## rhombohedral NiFe(BO3)2 (space group R-3)
r2SCAN+U results
main component Vzz of the EFG tensor at B: 2.78 ×10²¹ V/m²
EFG asymmetry (B): 0.00
magnitude of the B quadrupole coupling constant: 2.73 MHz
highest-frequency B NQR line: 1.36 MHz
main component Vzz of the EFG tensor at O: -7.89 ×10²¹ V/m²
EFG asymmetry (O): 0.12

## monoclinic RbBa2OsO6 (space group P21/c)
DFT (r2SCAN) results
main component Vzz of the EFG tensor at Rb: -3.62 ×10²¹ V/m²
EFG asymmetry (Rb): 0.86
magnitude of the Rb quadrupole coupling constant: 11.7 MHz
highest-frequency Rb NQR line: 6.52 MHz
main component Vzz of the EFG tensor at Ba: -9.86 ×10²¹ V/m²
EFG asymmetry (Ba): 0.86